First-principles data

## cubic scandium sesquioxide, N_{i}
G0W0 from r²SCAN + r²SCAN relaxation energies results
remark: a lower state may be missing; a charge may not be stable; the host's gap may be too narrow; not converged with the cell's size; not checked against measurements
(+2/+1) double donor level above the valence band: 2.06 eV

## ZnTe (space group F-43m) doped with 5.6×10²⁰ cm⁻³ As occupying 3.12% of the Te sublattice, periodic array of neutral dopants, at the undoped r2SCAN+rVV10 lattice, no spin-orbit coupling
LAK on r²SCAN geometries results
remark: not checked against measurements
position of the L conduction-band minimum relative to Ec before doping: 0.255 eV
change with doping in the height of the L valley above the conduction band edge: 0.022 eV

## α-cristobalite SiO2(101) with 4.9 single silanols per nm², etch step (*NH)(*O)2SiF + HF(g) + NH3(g) → (*O)2SiF2···*NH2 + NH3(g) (HF adding across the Si-N back bond, with NH3 as the proton's relay; NH in place of one of the site's O neighbours), 1.63 nm² cell
ωB97M-V//r²SCAN+rVV10 results
remark: not checked against measurements
ΔE (separated reactants → separated products): -0.51 eV
ΔE from separated reactants to adsorbed products, prior to desorption: -1.08 eV
desorption energy of the product molecule: 0.57 eV

## the reaction Al(CH3)* + H* → Al* + CH4* on Pt(111)
harmonic transition-state theory on RPBE//rev-vdW-DF2 results
log₁₀(k1/s⁻¹), forward step, per site with θ = 1 for each adsorbed reactant, T = 200 °C: -4.7
log₁₀(k1/s⁻¹), forward step, per site with θ = 1 for each adsorbed reactant, T = 300 °C: -1.7
log₁₀(k1/s⁻¹), forward step, per site with θ = 1 for each adsorbed reactant, T = 400 °C: 0.4
log10(k_rev/s⁻¹) at 300 °C, per site at unit coverages: 4.0

## Al3Ir (P6_3/mmc), unsupported 1.07-nm-thick nanosheet with (11-20) faces, made, 5 atomic layers, 300 K, current along [0001]
RPBE on rescaled r²SCAN geometries results
remark: not checked against measurements
conductance per unit width in the ballistic limit (Fermi energy shifted by -0.2 eV): 3.74 G₀/nm
conductance per unit width in the ballistic limit (Fermi energy shifted by -0.1 eV): 3.48 G₀/nm
conductance per unit width in the ballistic limit (Fermi energy shifted by +0.1 eV): 3.42 G₀/nm
conductance per unit width in the ballistic limit (Fermi energy shifted by +0.2 eV): 3.83 G₀/nm

## 3C-carborundum, B_{C}-P_{Si} pair, 3C polytype, charge +1, spin 1/2, about Cs symmetry, nucleus: P with 3 C at 1.83 Å and 1 B at 1.86 Å, part of the defect, 1.86 Å from the atom with the most spin
DD-PBE0 on HSE06 geometries results
remark: probably depends on the cell's size; the isotropic part lacks core polarization
isotropic ³¹P hyperfine coupling constant: -39.8 MHz
dipolar ³¹P hyperfine coupling T (A∥ = A_iso + 2T): -1.25 MHz

## SiO2/4H-SiC (polar faces), C atom (bonded to 3 Si at 1.79 Å; 2.2 Å from the defect's centre; 3.9 Å into the 4H-SiC from the interface at the Si face (0001) of 4H-SiC) at a Si vacancy with added 2 H (charge -2; 3.4 Å into the 4H-SiC from the interface at the Si face (0001) of 4H-SiC) in a stack
r²SCAN ΔSCF on HSE06 geometries results
remark: atoms' shifts narrowly missed their lab check; one small model of the interface
C 1s binding energy shift with respect to the average in the interior of defect-free 4H-SiC: -2.55 eV

## Ti (P63/mmc), free-standing 1.78 nm thick (10-11) film, 16 atomic layers, both faces Ti-terminated and cut 0.37 Å above the next layer, 300 K, current along [11-2-3]
RPBE on rescaled r²SCAN geometries results
remark: not checked against measurements; functionals differ widely on its moments
conductance per unit width in the ballistic limit (Fermi energy shifted by -0.2 eV): 8.00 G₀/nm
conductance per unit width in the ballistic limit (Fermi energy shifted by -0.1 eV): 8.52 G₀/nm
conductance per unit width in the ballistic limit (Fermi energy shifted by +0.1 eV): 9.85 G₀/nm
conductance per unit width in the ballistic limit (Fermi energy shifted by +0.2 eV): 10.1 G₀/nm

## ordered GeSe0.25S0.75 (P-1), B_{S}, an ordered alloy, on the 2i site with 3 Ge neighbours at a mean 2.43 Å
r²SCAN+rVV10 results
remark: this charge state isn't settled
Bader charge on B for defect charge state q = +3: 0.47 e
Bader charge on B for defect charge state q = +1: 0.06 e
Bader charge on B for defect charge state q = -1: -0.59 e
Bader charge on B for defect charge state q = -3: -0.74 e

## polar orthorhombic (Pca21) Hf0.5Zr0.5O2 with Y on 12.5% of the cation sites and compensating vacancies on 3.12% of the O sites, clamped to the polar phase's (111) plane at +2% biaxial strain, in its own lowest orientation, one quasi-random Hf14Zr14Y4O62 cell
DFT-PBEsol results
remark: not checked against measurements; the best-oriented polar phase is strongly distorted
shortest lattice parameter of the pseudocubic cell: 5.117 Å
median of the three pseudocubic lattice parameters: 5.143 Å
longest pseudocubic lattice constant: 5.267 Å

## cuprite (red copper oxide), N_{O}-H_{i} pair, charge 0, Cs symmetry, local vibrational mode: the 5th highest of 5, in a phonon gap
DFT (r2SCAN) results
remark: the structure may be metastable in r2SCAN
fraction of the mode's kinetic energy localized on the defect's N atom: 0.66
fraction of the mode's kinetic energy on a Cu atom 1.86 Å from the defect's N atom: 0.10
fraction of the mode's kinetic energy on a nearby O atom: 0.07
fraction of the mode's kinetic energy localized on the defect's H atom: 0.06
vibration angle of the defect's N atom from a ⟨100⟩ direction: 25 deg

## amorphous Ga-Zn-O with Ga:Zn = 5:1, O atom (bonded to 3 Ga; 3.11 Å from the defect) at an O vacancy holding two H (charge 0; as two H on metals; the missing O was bonded to 2 Ga and 1 Zn; nearest metals Ga at 1.7 Å, Ga at 1.9 Å, Zn at 2.0 Å, Ga at 3.0 Å and Ga at 3.2 Å)
DFT (r2SCAN) results
remark: such values missed their lab check; a learned potential made the glass
electric quadrupole coupling constant C_Q of the O-17 nucleus: 4.27 MHz
asymmetry parameter η of the electric field gradient tensor: 0.42